DFT results

Q: What does r2SCAN+rVV10 give for the ligand transfer F* + AlCl(CH3)2 → Cl* + AlF(CH3)2, which hands Cl to a top In atom (originally bonded to 3 O and 3 F) on fluorinated bixbyite In2O3(111), with 3.4 F per nm² (1.78 nm² cell) (remark: the saddle may be that of another motion)?
A: The ZPVE correction to the saddle-point energy relative to isolated reactants is 0.01 eV.

Q: What does r2SCAN+rVV10 give for the reaction Si-Si + HCl → Si-Cl + H-Si of one molecule with one Si-Si bond in non-crystalline SiOₓ of composition x = 1.5 (Si44O66 cell) (at one 2.38 Å bond picked for a low transition state, with the attacked Si bonded to 3 O and 1 Si, and the leaving Si to 2 O and 2 Si at angles of 108°, 108° and 115° to the bond) (remark: the glass is a bond-switching model; other bonds change too; the highest of 2 saddles)?
A: The change in zero-point energy from the isolated gas molecule and empty glass to the transition state is 0.00 eV.

Task: estimate the r2SCAN+rVV10 result for the reaction La-O + NH3 → La-NH2 + H-O of one molecule with one La-O bond in amorphous La2Si2O7 (at one 2.43 Å bond picked as typical, with the attacked La bonded to 8 O, and the leaving O to 1 Si and 2 La at angles of 108° and 157° to the bond) (remark: a learned potential made the glass; other bonds change too; includes a lasting rearrangement of the glass; a higher saddle may lie on the way).
Answer: change in zero-point energy from the isolated gas molecule and empty glass to the transition state 0.00 eV

Q: What does r2SCAN+rVV10 give for the etch step (*N)2(*NH)Si(NH2) + HF(g) + HF(g) → (*N)2SiF(NH2)···*NH2 + HF(g) (HF adding across the Si-N back bond (to *NH), with a second HF as the proton's relay) on amorphous Si3N4 slab bearing 4.3 NH2 and 4.3 NH per square nanometer of surface (at the Si that starts bonded to N at 1.71, N at 1.71, N at 1.81 and N at 1.85 Å, 1.16 nm² cell) (remark: one patch of a glass that a learned potential made; one site of one small amorphous model; other bonds change too; the saddle covers only a later part of the step; the surface is metastable, as it has a lower form)?
A: The ΔE_ZPE of the transition state vs. separated reactants is 0.22 eV.

Task: estimate the r2SCAN+rVV10 result for the etch step (*NH)SiF2(CH3) + HF(g) + NH3(g) → *NH2 + NH3(g) + SiF3(CH3)(g) (HF breaking the last Si-N back bond, with NH3 as the proton's relay) on α-cristobalite SiO2(101) at a single-silanol coverage of 4.9 groups/nm² (1.63 nm² cell).
Answer: ΔE_ZPE of the transition state vs. separated reactants 0.15 eV and ΔZPE of reaction (isolated reactants to isolated products) 0.07 eV

Q: What does r2SCAN+rVV10 give for the reaction B-N + H2S → B-SH + H-N of one molecule with one B-N bond in threefold-coordinated (sp²) amorphous BN (at one 1.48 Å bond picked for a low transition state and for a low product, with the attacked B bonded to 3 N, and the leaving N to 3 B at angles of 102° and 143° to the bond) (remark: the glass is a bond-switching model; the highest of 2 saddles)?
A: The change in zero-point energy from the isolated gas molecule and empty glass to the transition state is 0.07 eV.